Compound  Symmetry  System  Theory  Result  experiment
CsGaP2  P-42_1m, #113  -  LDA  net magnetic moment μ 0.00 μB/atom  -
Sr16Cu8O23  P-1, #2  -  r2SCAN+U  thermal-conductivity-weighted median phonon mean free path Λ_50 at 300 K (Boltzmann transport, r2SCAN with Hubbard U) 42.3 nm; relative weight of four-phonon processes in the scattering of heat-conducting phonons at 300 K (r2SCAN+U Boltzmann transport) 4.5 %  -
Ti3TaS6  R-3, #148  -  r2SCAN  logarithmic average phonon frequency ω_log 13.5 meV; clean-limit London penetration depth (r2SCAN) 95 nm; clean-limit coherence length (r2SCAN) 30 nm; Fermi-surface variation of the superconducting energy gap Δ calculated with r2SCAN 54 %; r2SCAN-calculated λ × mean-squared phonon energy 352 meV²  -
InBi3Sb6  R-3m, #166  start: r²SCAN  G0W0 from r2SCAN  excited-electron lifetime at 2 eV from one-shot GW 13.2 fs; G₀W₀ IMFP for 2 eV electrons 14.5 nm; G0W0 quasiparticle lifetime of holes 2 eV below the Fermi level 6.6 fs; inelastic mean free path (IMFP) of 2 eV holes from G₀W₀ 5.4 nm; G₀W₀ IMFP for 5 eV electrons 2.4 nm  -
BiScS3  R3m, #160  -  r2SCAN  density 4.75 g cm⁻³; cohesive energy 4.26 eV/atom  -
AgGeTe3  R3m, #160  -  r2SCAN+D4  enthalpy of formation 0.02 eV/atom  -
SrBi2Ta2O9  I4/mmm, #139  -  G0W0 from r2SCAN, with spin-orbit coupling where it matters, averaged at 300 K, over all directions  average electron effective mass (G0W0) 1.04 m_e  -
GeSi4Se6  F-43m  -  r2SCAN  net magnetic moment μ 0.00 μB/atom  -
LiVAu6  Fm-3m, #225  -  r2SCAN  bulk elastic modulus 129 GPa  -
Cs3AsTe3  C2/c  temperature: 300  Boltzmann equation in PET-MAD, on a structure that the potential relaxed and DFT didn't  orientationally averaged κ_ph at T = 300 K from the BTE with MLIP force constants 0.19 W/m·K; κ_ph at 300 K along the most thermally conductive direction, from the BTE using a machine learning potential (MLP) 0.22 W/m·K; κ_L along the lowest-κ direction at 300 K (MLIP, BTE) 0.16 W/m·K; max-to-min anisotropy ratio of the phonon thermal conductivity at 300 K from BTE calculations with a machine-learned force field 1.31; κ_L,avg (300 K, isotopically pure, BTE, MLIP) 0.19 W/m·K; avg. phonon linewidth/frequency (300 K, BTE, ML potential) 7.22 %  -
LiMg4Cd2Ga  I4/mcm  -  r2SCAN  net magnetic moment μ 0.00 μB/atom  -
BeTa4Se4S4  F-43m, #216  -  r2SCAN+rVV10  calculated electronic band gap 0.00 eV  -
In3O4  Fd-3m, #227  -  PBEsol  logarithmic average phonon frequency ω_log 13.4 meV; λ_L (clean limit) 104 nm; ξ_clean 9 nm; relative spread of the superconducting gap Δ_k across the Fermi surface 23 %; product λ⟨ω²⟩ of EPC constant and mean square phonon frequency 645 meV²  -
Cs2RbCa2VMo2O12  C2/c, #15  -  r2SCAN  calculated electronic band gap 3.63 eV  -
YInAl  P6_3/mmc, #194  -  Meep, on r2SCAN  wire-grid extinction ratio (ER) at λ = 365 nm 32.6 dB; pass-axis transmittance of the wire grid at 365 nm 66 %  -
Ba4Mg2B3C9O15N9  P1, #1  -  HSE06  enthalpy of formation -1.63 eV/atom  -
Zr4O7(O2)  P1  -  r2SCAN  calculated Kane energy parameter of the lowest vertical band-to-band transition 0.25 eV  -
NaPt2Cd3  P6/mmm, #191  -  r2SCAN  enthalpy of formation -0.28 eV/atom  -
hcp Al  P6_3/mmc, #194  -  r2SCAN  bulk elastic modulus 89 GPa  Al (Fm-3m): bulk modulus = 75.5 GPa (293 K)
BN  F-43m  temperature: 300, grain: 20  r2SCAN  phonon thermal conductivity along the c axis at 300 K from r2SCAN Boltzmann transport calculations 849.69 W/m·K  thermal conductivity = 760 W/(m K) (cubic, 300 K)
beta-B2O3  -  -  HSE06  calculated E_g (direct) 10.89 eV; density 3.11 g cm⁻³; energy relative to competing phases 15 meV/atom  density = 3.11 g/cm³ (B2O3-II)
Hg3TeO6  Ia-3d  -  HSE06  calculated E_g (direct) 2.14 eV  -
(SF3)(BF4)  P23  element: S  BSE on r2SCAN  Bethe-Salpeter exciton binding energy E_b of the first S 1s absorption peak 8.1 eV; linear dichroism at the S 1s absorption edge 0.00 Mb  -
CsGaTe2  I4/mcm  -  r2SCAN+rVV10  net magnetic moment μ 0.00 μB/atom  -